{"formula": "AlB2-type VB2", "sg": "P6/mmm", "xc": "SCAN", "bulk modulus [GPa]": 303, "measured": "bulk modulus 286 GPa"}
{"formula": "pyrite-type CoSe₂", "xc": "RPBE", "formation energy [eV/atom]": -0.15, "measured": "formation enthalpy -0.3645 eV/atom (298.15 K, selected mean of calorimetric and electrochemical cell values)"}